Calculated properties

Task: estimate the HSE06 hybrid DFT result for PuCrNa₂S₄ (P2/m, no. 10).
Answer: calculated band gap 0.84 eV

Task: estimate the r2SCAN+U+rVV10 result for MoRb₂Br₅Cl (Fmm2, no. 42).
Answer: Rb-site Vzz 1.31 ×10²¹ V/m², EFG asymmetry (Rb) 0.13, Rb quadrupolar coupling magnitude 4.23 MHz, highest ν_NQR(Rb) 2.12 MHz, Mo-site Vzz -13.4 ×10²¹ V/m² and EFG asymmetry (Mo) 0.23

Task: estimate the r2SCAN+rVV10 result for Sn₂BaSb₂ (R-3m, no. 166).
Answer: interband part of Im ε(ω) at a photon energy of 3 eV 23 and interband part of Im ε(ω) at a photon energy of 5 eV 5.5

Q: What does r2SCAN meta-GGA give for K2HgTiO4 (C2)?
A: The cell volume per atom is 17.1 A^3/atom.

Q: What does r2SCAN meta-GGA give for BiZr₂P (P6₃/mmc, no. 194)?
A: The interband part of Im ε(ω) at a photon energy of 0.5 eV is 55, the interband part of Im ε(ω) at a photon energy of 0.75 eV is 44, the interband part of Im ε(ω) at a photon energy of 1 eV is 33, the interband part of Im ε(ω) at a photon energy of 1.25 eV is 27, the interband part of Im ε(ω) at a photon energy of 1.5 eV is 21 and the interband part of Im ε(ω) at a photon energy of 2 eV is 18.

Task: estimate the r2SCAN meta-GGA result for IrScSr₂O₆ (C2/m, no. 12).
Answer: Bader partial charge averaged over Sr sites 1.63 e, Bader partial charge averaged over Sc sites 2.07 e, Bader partial charge averaged over Ir sites 2.06 e and Bader partial charge averaged over O sites -1.23 e

Task: estimate the r2SCAN meta-GGA result for Hf6ZrTi (Amm2).
Answer: 450 nm reflectance 56 %, 550 nm reflectance 60 %, 633 nm reflectance 57 % and 650 nm reflectance 56 %

Q: What does r2SCAN+rVV10 give for GaKCl₄ (Pnma, no. 62)?
A: The K 3p electron count per atom (filled states) is 6.0, the normalized first moment of the occupied K 3p projected density of states about the VBM is -11.13 eV, the Ga 4s electron count per atom (filled states) is 0.8, the normalized first moment of the occupied Ga 4s projected density of states about the VBM is -7.42 eV, the Ga 4p electron count per atom (filled states) is 1.5 and the Cl 3p electron count per atom (filled states) is 5.5.

Task: estimate the r2SCAN shifted to the HSE06 gap+SOC result for BiLaO₃ (Pnma, no. 62).
Answer: refractive index n (λ → ∞) 2.21, high-frequency dielectric constant ε∞ 4.87, n(589 nm) 2.29, long-wavelength refractive-index anisotropy 0.091, birefringence at 589 nm 0.105 and V-number 19

Task: estimate the r2SCAN+rVV10 result for C₂₄H₂₃NO₅S (P1, no. 1).
Answer: S quadrupolar coupling magnitude 26.3 MHz and highest ν_NQR(S) 13.6 MHz

Q: What does r2SCAN meta-GGA give for Pt₅NiFe₄ (P4/mmm, no. 123)?
A: The mass density is 15.2 g/cm³.

Q: What does r2SCAN meta-GGA give for CuFeSb₂ (P-3m1, no. 164)?
A: The calculated band gap is 0.00 eV.

Q: What does r2SCAN+U give for KMo3O6(PO4)2 (P21/m)?
A: The electron effective mass along b is 2.8 m₀.

Q: What does r2SCAN meta-GGA give for ZrPt2Ag (P4/mmm)?
A: The Zr-site Vzz is 5.12 ×10²¹ V/m², the EFG asymmetry (Zr) is 0.00, the Zr quadrupolar coupling magnitude is 21.8 MHz, the highest ν_NQR(Zr) is 6.54 MHz, the Ag-site Vzz is 10.4 ×10²¹ V/m² and the EFG asymmetry (Ag) is 0.00.

Task: estimate the HSE06 hybrid DFT result for VK₂Te₃O₁₂ (R-3m, no. 166).
Answer: maximum absolute local magnetic moment on V (atomic-sphere integration) 0.78 Bohr magnetons

Task: estimate the r2SCAN+rVV10 result for C₂₄H₁₂Cl₄N₄O₂S₈ (P-1, no. 2).
Answer: interband part of Im ε(ω) at a photon energy of 3 eV 3.4 and interband part of Im ε(ω) at a photon energy of 5 eV 1.4